{"formula": "adsorbate-free Si(001)-(2×1)", "case": "reaction AsH2C(CH3)3(g) → AsHC(CH3)3* + H* (dissociative adsorption) at neighbouring atoms of two dimers in one row (bare Si and bare Si), 2.36 nm² slab cell", "xc": "r2SCAN+rVV10", "remark": "not checked against measurements", "adsorption energy before reaction (negative if bound) [eV]": -1.50}
{"formula": "otherwise H-covered Si(110)", "case": "reaction SiH2Cl2(g) → SiH2Cl* + Cl* (dissociative adsorption; SiH2Cl goes to the Ge atom and Cl to the Si atom) at two bonded surface atoms (bare Si and bare Ge), 1.25 nm² cell", "xc": "HSE06-D3(BJ)//r2SCAN+rVV10 with a ωB97M-V cluster correction", "remark": "not checked against measurements", "adsorption energy before reaction (negative if bound) [eV]": -0.49, "reaction energy (from the separated reactants to the product) [eV]": -2.19}
{"formula": "β-Si3N4(0001), surface coverage 6.0 NH2 nm⁻² and 6.0 NH nm⁻²", "case": "reaction N-SiH2Cl* + N2H4 → N-SiH2(NHNH2)* + HCl (co-reactant's ligand exchange; following N-H* + SiH2Cl2 → N-SiH2Cl* + HCl; the grafted Si is bonded to one NH of the surface), 1.50 nm² slab cell", "xc": "ωB97M-V//r2SCAN+rVV10", "remark": "not checked against measurements", "adsorption energy before reaction (negative if bound) [eV]": -0.45}
{"formula": "α-cristobalite SiO2(101) slab with a surface concentration of 4.9 F atoms per nm²", "case": "ligand transfer F* + SiCl2(CH3)2 → Cl* + SiFCl(CH3)2, which hands Cl to a top Si atom (originally bonded to 3 O and 1 F), lateral cell area of 1.63 nm²", "xc": "HSE06-D3(BJ)//r2SCAN+rVV10", "remark": "not checked against measurements", "adsorption energy before reaction (negative if bound) [eV]": -0.45, "reaction energy (from the separated reactants to the separated products) [eV]": 0.05, "reaction energy (from the separated reactants to the adsorbed products, before desorption) [eV]": -0.30, "desorption energy of the gaseous product [eV]": 0.35}
{"formula": "(10-14) MgCl2 surface", "case": "ligand transfer Cl* + HCOOH → HCOO* + HCl, which hands HCOO to a top Mg atom (originally bonded to 5 Cl), lateral cell area of 1.56 nm²", "xc": "RPBE//r2SCAN+rVV10", "remark": "not checked against measurements", "adsorption energy before reaction (negative if bound) [eV]": -0.52, "reaction energy (from the separated reactants to the separated products) [eV]": 0.12, "reaction energy (from the separated reactants to the adsorbed products, before desorption) [eV]": 0.28, "desorption energy of the gaseous product [eV]": -0.17, "reaction energy (from the separated reactants to the separated products, in the surface's lowest form found) [eV]": 0.14}
{"formula": "otherwise H-covered Ge(001) with a (2×1) reconstruction", "case": "reaction SiH3CH3(g) → SiH3* + CH3* (dissociative adsorption) at the two atoms of one dimer (bare Ge and bare Ge), 2.56 nm² slab cell", "xc": "RPBE//r2SCAN+rVV10", "remark": "not checked against measurements", "adsorption energy before reaction (negative if bound) [eV]": 0.17, "reaction energy (from the separated reactants to the product) [eV]": -0.78}
{"formula": "stepped (000-1) surface of 4H-SiC (bilayer step height), all other surface sites capped by H", "case": "reaction AlCl3(g) → AlCl2* + Cl* (dissociative adsorption; AlCl2 goes to the Si atom and Cl to the C atom) at an atom of a step's edge and a top atom bonded to it (bare Si and bare C), 2.62 nm² slab cell", "xc": "HSE06-D3(BJ)//r2SCAN+rVV10", "remark": "not checked against measurements", "adsorption energy before reaction (negative if bound) [eV]": -3.63, "reaction energy (from the separated reactants to the product) [eV]": -1.37}
{"formula": "OH-terminated amorphous InGaZnO4 (6.9 OH/nm²)", "case": "reaction O-TiCl3* + H2O → O-TiCl2(OH)* + HCl (co-reactant's ligand exchange; following O-H* + TiCl4 → O-TiCl3* + HCl; the grafted Ti is bonded to one O and one OH of the surface), 1.16 nm² slab cell", "xc": "r2SCAN+rVV10", "remark": "not checked against measurements; one patch of a glass that a learned potential made", "adsorption energy before reaction (negative if bound) [eV]": -0.89, "reaction energy (from the separated reactants to the separated products) [eV]": 0.00, "reaction energy (from the separated reactants to the adsorbed products, before desorption) [eV]": -0.40, "desorption energy of the gaseous product [eV]": 0.40}
{"formula": "amorphous HfO2 with 6.7 F/nm²", "case": "ligand transfer F* + Zn(CH3)2 → CH3* + ZnF(CH3), which hands CH3 to a top Hf atom (originally bonded to 5 F and 1 O), lateral cell area of 1.19 nm²", "xc": "HSE06-D3(BJ)//r2SCAN+rVV10", "remark": "not checked against measurements; one patch of a glass that a learned potential made; the surface is metastable, as it has a lower form", "adsorption energy before reaction (negative if bound) [eV]": -1.04, "reaction energy (from the separated reactants to the separated products) [eV]": 1.13, "reaction energy (from the separated reactants to the adsorbed products, before desorption) [eV]": 0.03, "desorption energy of the gaseous product [eV]": 1.10}
{"formula": "InP(100)-(2×2), ending in P dimers with one H each", "case": "etch step *PH + HI(g) → I (on 1 P) + *PH-H (HI splitting its H-I bond), lateral cell area of 1.39 nm²", "xc": "rev-vdW-DF2//r2SCAN+rVV10", "remark": "not checked against measurements", "adsorption energy before reaction (negative if bound) [eV]": -0.31, "reaction energy (from the separated reactants to the product) [eV]": 0.36}
{"formula": "pristine wurtzite ZnO(10-10)", "case": "ligand transfer O* + COF2 → O-COF* + F*, which hands F to a top Zn atom (originally bonded to 3 O), lateral cell area of 1.34 nm²", "xc": "rev-vdW-DF2//r2SCAN+rVV10", "remark": "not checked against measurements", "adsorption energy before reaction (negative if bound) [eV]": -1.19, "reaction energy (from the separated reactants to the product) [eV]": -2.10}